According to r2SCAN+rVV10, 1,2,4-triazole adsorbed on Co(0001), with a full layer of H in fcc hollows (molecular adsorption, coverage 1.19 nm⁻²) has a shortest nonbonded distance from N of the adsorbed species to Co of the substrate surface of 3.60 angstrom, a largest change in N-H bond length on adsorption of 0.002 angstrom, a largest change in N-N bond length on adsorption of -0.001 angstrom and a largest change in C-N bond length on adsorption of 0.001 angstrom.